{"formula": "hafnium disilicide", "sg": "Cmcm, orthorhombic", "case": "stoichiometric composition", "xc": "PBEsol + transition-state theory with r²SCAN vibrations", "remark": "the same calculation in r2SCAN missed its lab check on diffusion in compounds; a lower path may exist", "Arrhenius activation energy at 300 °C of the net-transport (not tracer) diffusivity of Hf (along a) [eV]": 4.24, "log10 of the net-transport (not tracer) diffusivity of Hf in cm²/s at 100 °C (along a)": -58.1, "log10 of the net-transport (not tracer) diffusivity of Hf in cm²/s at 300 °C (along a)": -38.1, "log10 of the net-transport (not tracer) diffusivity of Hf in cm²/s at 400 °C (along a)": -32.6}
{"formula": "HfAl", "sg": "Cmcm, orthorhombic", "case": "off-stoichiometric, +0.2 at.% Hf", "xc": "RPBE + transition-state theory with r²SCAN vibrations", "remark": "the same calculation in r2SCAN missed its lab check on diffusion in compounds; a lower path may exist", "Arrhenius activation energy at 300 °C of the net-transport (not tracer) diffusivity of Hf (along c) [eV]": 2.04, "log10 of the net-transport (not tracer) diffusivity of Hf in cm²/s at 100 °C (along c)": -33.3, "log10 of the net-transport (not tracer) diffusivity of Hf in cm²/s at 300 °C (along c)": -23.7, "log10 of the net-transport (not tracer) diffusivity of Hf in cm²/s at 400 °C (along c)": -21.0}
{"formula": "dihafnium silicide", "sg": "I4/mcm, tetragonal", "case": "off-stoichiometric, +0.2 at.% Si", "xc": "RPBE + transition-state theory with r²SCAN vibrations", "remark": "the same calculation in r2SCAN missed its lab check on diffusion in compounds; a lower path may exist", "Arrhenius activation energy at 300 °C of the net-transport (not tracer) diffusivity of Hf (in the basal plane) [eV]": 4.54, "log10 of the net-transport (not tracer) diffusivity of Hf in cm²/s at 100 °C (in the basal plane)": -62.6, "log10 of the net-transport (not tracer) diffusivity of Hf in cm²/s at 300 °C (in the basal plane)": -41.3, "log10 of the net-transport (not tracer) diffusivity of Hf in cm²/s at 400 °C (in the basal plane)": -35.3}